[r2SCAN+SOC] Y4Ag2ZnAl in R-3m, (10-10) surface, 5.8 Å film: electron work function = 3.40 eV
[r²SCAN] Hf4PdCu(110) surface in #123, 6.7 Å film: electron work function = 3.90 eV
[HSE] La5InSe4(100) surface in #87, 9.7 Å film: electron work function = 2.69 eV
[GGA-PBEsol] CaRhSi(100) surface in #129, 6.1 Å film: electron work function = 3.53 eV
[BEEF-vdW] Co2Al5(11-20) surface in #166, 6.9 Å film: electron work function = 4.37 eV
[MS1] Ti5IrGa2(100) surface in #139, 6.8 Å film: electron work function = 4.42 eV
[HSE] Sr2Ni3 in P-3m1, (11-20) surface, 8.1 Å film: electron work function = 2.68 eV
[r²SCAN] TiFePt2(100) surface in #139, 7.7 Å film (remark: doubtful): electron work function = 4.55 eV
[r2SCAN+SOC] Pd2Cu3Ga8(010) surface in #65, 18.4 Å film (remark: doubtful): electron work function = 4.41 eV
[GGA-PBEsol] YAg2Al2(110) surface in #129, 8.5 Å film: electron work function = 4.18 eV
[HISS] Ag8Al(100) surface in #139, 8.5 Å film: electron work function = 4.15 eV
[r²SCAN] La3NTeSe in P21/m, (010) surface, 4.2 Å film: electron work function = 2.28 eV
[HSE] SrRuGe3 in P63/mmc, (11-20) surface, 12.3 Å film: electron work function = 4.08 eV
[HSE] Au2AgIn2 in Pmmn, (010) surface, 9.3 Å film (remark: doubtful): electron work function = 4.25 eV
[GGA-PBEsol] TiTa4Mo5(110) surface in #123, 9.0 Å film: electron work function = 4.69 eV
[GGA-PBEsol] YRhBi2(100) surface in #129, 11.3 Å film: electron work function = 3.94 eV